Calculated properties

Task: estimate the r2SCANh result for CdHg3Te4 (P-43m).
Answer: theoretical least direct gap 0.34 eV, density 7.24 g/cm³ and energy above competing phases 3 meV/atom